DFT results

| crystal | space group | case | method | theoretical bandgap [eV] |
|---|---|---|---|---|
| CoCu4 | No. 2 | - | r²SCAN | 0.00 |
| HfLi2MoO6 | No. 146 | (0001) plane strained biaxially by +1.6%, remaining dimensions unchanged | HSE06 | 4.52 |